Calculated properties

Calculations on trigonal Ba5Co5O14 (space group P-3m1) with r2SCAN+rVV10 yield a heat of formation of -2.14 eV/atom.

Calculations on ScMn3Ni6Cu6 (space group R3) with PET-OMat-S (machine-learned potential) yield a heat of formation of -0.04 eV/atom.

Calculations on hexagonal Zr3Ir2RhAl3 (space group P-62m) with DFT-PBEsol yield a heat of formation of -0.90 eV/atom.

Calculations on monoclinic TiMoS4 (space group Cm) with PET-OMat-S (machine-learned potential) (remark: doubtful: it includes the strain energy of another functional's geometry) yield a heat of formation of -0.98 eV/atom.

With MS-PBEl, we obtain for trigonal Ti2Co3Ga (space group P-3m1) (remark: doubtful: it includes the strain energy of another functional's geometry) a heat of formation of -0.59 eV/atom.

With BEEF-vdW, we obtain for tetragonal Ti5Se4 (space group I4/m) (remark: doubtful: it includes the strain energy of another functional's geometry) a heat of formation of -1.01 eV/atom.

With DFT-PBEsol, we obtain for K4OBr2 (space group I4/mmm) a heat of formation of -1.53 eV/atom.

Calculations on cubic ordered CoSi0.5Ge1.5 (space group Pn-3m) with PET-OMat-S (machine-learned potential) yield a heat of formation of -0.19 eV/atom.

Calculations on Ca2Mg6Y (space group P6/mmm) with DFT (LDA) (remark: doubtful: it includes the strain energy of another functional's geometry) yield a heat of formation of -0.08 eV/atom.

With DFT-PBEsol, we obtain for Ba2Sc2Cu2Te3Se3 (space group Cm) a heat of formation of -1.32 eV/atom.

Calculations on Lu2Cu2In (space group P4/mbm) with r2SCAN+D3(BJ)-ATM (remark: doubtful: it includes the strain energy of another functional's geometry) yield a heat of formation of -0.44 eV/atom.

Calculations on tetragonal YRh2Sn (space group I4/mmm) with DFT-r2SCAN yield a heat of formation of -0.83 eV/atom.

Calculations on rhombohedral Pb4SnS5 (space group R-3m) with DFT-PBEsol yield a heat of formation of -0.53 eV/atom.

Calculations on hexagonal Hf3IrAu2Al3 (space group P-62m) with r2SCAN+SOC (remark: doubtful: it includes the strain energy of another functional's geometry) yield a heat of formation of -0.85 eV/atom.

With MACE-MPA-0+D3(BJ) (machine-learned potential), we obtain for a 2D sheet of monoclinic ordered Sb2Se0.5Te2.5 (space group P2/m) (1L) a heat of formation of -0.08 eV/atom.

With DFT-PBEsol, we obtain for monoclinic lanthanum tantalate a heat of formation of -3.28 eV/atom.

Calculations on monoclinic SrZrPdTe3 (space group P21/m) with PET-OMAD-S+D3(BJ) (machine-learned potential) yield a heat of formation of -1.08 eV/atom.

Calculations on orthorhombic Hf3TiN (space group Amm2) with PET-OMAD-S (machine-learned potential) yield a heat of formation of -0.78 eV/atom.

Calculations on tetragonal Y3Fe2B2N3 (space group I4/mmm) with PET-OMat-S (machine-learned potential) yield a heat of formation of -1.21 eV/atom.

With DFT-r2SCAN, we obtain for Mg5La2Y (space group I4/mmm) a heat of formation of -0.10 eV/atom.

With DFT-r2SCAN, we obtain for rhombohedral CoRh2SeS3 (space group R-3m) a heat of formation of -0.51 eV/atom.

With SG4, we obtain for hexagonal TaNbInC (space group P-6m2) (remark: doubtful: it includes the strain energy of another functional's geometry) a heat of formation of -0.50 eV/atom.

Calculations on a sheet of Sn2GeS2Se4 (space group C2/m) (1 layer) with SCAN+rVV10 (remark: doubtful: it includes the strain energy of another functional's geometry) yield a heat of formation of -0.25 eV/atom.

Calculations on tetragonal VW2GeSi5 (space group I4mm) with r2SCAN+SOC (remark: doubtful: it includes the strain energy of another functional's geometry) yield a heat of formation of -0.26 eV/atom.

With DFT-r2SCAN, we obtain for TiRu4Si3 (space group Pmmm) a heat of formation of -0.75 eV/atom.

Calculations on tetragonal ordered Sr0.5Ca0.5NbO3 (space group I-42m) with r2SCAN+rVV10 yield a heat of formation of -3.11 eV/atom.

With DFT-HSE06, we obtain for tetragonal MgLa12In3 (space group P4/mmm) a heat of formation of -0.28 eV/atom.

Calculations on orthorhombic Ti6RuCu5 (space group Cmm2) with DFT-PBEsol yield a heat of formation of -0.16 eV/atom.

With PBEsol+SOC, we obtain for tetragonal ordered Cs0.5Li0.5I (space group P4/nmm) a heat of formation of -1.53 eV/atom.

Calculations on orthorhombic SrLa5Ag6 (space group Cmmm) with MACE-MPA-0 (machine-learned potential) yield a heat of formation of -0.27 eV/atom.

With MS0, we obtain for CoCu4Al5 (space group C2/m) (remark: doubtful: it includes the strain energy of another functional's geometry) a heat of formation of -0.32 eV/atom.

Calculations on Cu4Si2Te3Se3 (space group P1) with DFT-HSE06 yield a heat of formation of -0.30 eV/atom.